Task: estimate the ωB97X-D3(BJ) result for the product complex for the gas-phase ligand-exchange reaction TaCl5 + GeH4 → TaHCl4 + GeH3Cl (singlet).
Answer: d(Ta–Cl) for the bond broken by the reaction 2.75 Å, MBO of the Ta–Cl bond that breaks in the reaction 0.34, d(Ge–H) for the bond broken by the reaction 2.59 Å, MBO of the Ge–H bond that breaks in the reaction 0.04, distance between the Ta and H atoms that become bonded in the reaction 1.75 Å and Mayer bond order of the Ta–H bond formed in the reaction 0.90